First-principles data

Compound; Space group; Functional; Remark; Result
thallium aluminum selenide TlAlSe2; No. 140; HSE06 with spin–orbit coupling; -; "intrinsic Saa(600 K) 151 μV K⁻¹; intrinsic Saa(900 K) 118 μV K⁻¹; Seebeck tensor component Scc at 600 K without doping -703 μV K⁻¹; Seebeck tensor component Scc at 900 K without doping -513 μV K⁻¹"
Ba2GeAs2; No. 14; r2SCAN with spin–orbit coupling; The undoped crystal's own electrons and holes change the coefficient by 10 μV/K or more up to 10¹⁸ per cm³ at 600 K and up to 10¹⁹ at 900 K, and the second set's often at heavier doping and lower temperature too. Those values, of which some even have their sign reversed, hang on the gap, and on giving electrons and holes the same relaxation time. r2SCAN usually makes a gap too narrow. HSE06 gives these bands a gap of 0.91 eV; "undoped Seebeck coefficient at 600 K -230 μV K⁻¹; undoped Seebeck coefficient at 900 K -195 μV K⁻¹"